{"compound": "4H-silicon carbide", "system": "carbon monovacancy neighboring a vanadium substitutional on silicon, 4H polytype, charge -2, spin 1/2, on the hexagonal site of C and the quasi-cubic site of Si, about Cs symmetry, nucleus: C with 3 Si at 1.84 to 1.85 Å and 1 V at 2.12 Å, 2.12 Å from the atom with the most spin, mean of 2 alike", "method": "HSE06", "¹³C isotropic hyperfine parameter a_iso [MHz]": -12.2, "axial component b of the carbon-13 hyperfine tensor (A∥ = a + 2b) [MHz]": 1.14, "net spin within the atom's Voronoi cell [electrons]": 0.002, "site-projected net spin of s character (PAW sphere) [electrons]": -0.002, "spin-up minus spin-down p occupation in the atom's PAW sphere [electrons]": -0.007}